First-principles data

BLYP gives Mn2B [I4/mcm, tetragonal] a density of states within about 0.2 eV of the Fermi level of 0.954 states/eV per atom.

r2SCAN predicts that orthorhombic ZnSiN2 [Pna21] (-1% biaxial strain in the (001) plane) has a lowest optical phonon at the zone centre (negative if imaginary) of 146.9 cm⁻¹, a mean electronic relative permittivity of 4.779 and a long-wavelength refractive index (mean over directions) of 2.186. In the lab, ZnSiN2 (Pna21) shows a refractive index of 2.205 (film, at 676.4 nm, along c, TE max guided mode, assumed to be n_z).

LDA predicts that Ba2ZrTiN4 [P4mm, tetragonal] has a calculated band gap of 0.67 eV.

PBEsol predicts that LiYSe2 [P3m1, trigonal] has a bulk modulus of 41 GPa.

SG4 predicts that Nb2TiMo [C2/m] has a volume of 16.5 Å³ per atom.

PBEsol predicts that BaSrGe [F-43m, cubic] (remark: doubtful: the gap is so narrow that the bands may be crossed or inverted) has a calculated smallest direct gap of 0.067 eV.

r2SCAN predicts that GeSnO3 [R-3, rhombohedral] has a density of 4.990 g/cm³, a mean distance to the nearest neighbour of 1.999 Å, a lattice constant a of 5.238 Å, a lattice constant c of 20.11 Å and a mean distance from the Ge site to its 6 nearest neighbours of 2.799 Å.

AM05 gives Na3MnH6 [R-3, rhombohedral] ((11-20) biaxial strain, ε_∥ = -3.6%, ε_⊥ = 0) a largest spin moment on one atom of 2.105 μB.